DFT results

Task: estimate the DFT (PBEsol) result for LaLuScMg₃ (I4/mmm).
Answer: V/N 25.7 Å3/atom

Task: estimate the HSE06 hybrid DFT result for Ti₄RuAlC₂ (P6̄m2).
Answer: V/N 13.0 Å3/atom

Task: estimate the PET-OMat-S (machine-learned potential) result for AgZn2GaS4 (I-42m).
Answer: V/N 21.1 Å3/atom

Q: What does MACE-MPA-0 (machine-learned potential) give for HfZn₃ (P6₃/mmc)?
A: The V/N is 16.0 Å3/atom.